Computed values

compound	symmetry	system	functional	remark	result
Rb2NaNbSe4	I-42m	-	SevenNet-0 (machine-learned potential)	without LO-TO splitting	highest phonon wavenumber at q = 0 (without LO–TO splitting) 291 cm⁻¹
MgYAlPb2	P3m1	-	DFT-PBEsol	without LO-TO splitting	highest phonon wavenumber at q = 0 (without LO–TO splitting) 228 cm⁻¹
CdCu₂GeSSe₃	Cm	at 2 GPa	DFT-r2SCAN	-	lowest q = 0 optical phonon frequency ν_opt (minus sign if imaginary) 46.16 cm⁻¹
Cs₂GeCl₅I	I4mm	+1.5% biaxial strain in the (110) plane	r²SCAN+D3(BJ)	-	elastic strain energy 0.903 meV atom⁻¹; avg. in-plane stress (+ = tension) 0.288 GPa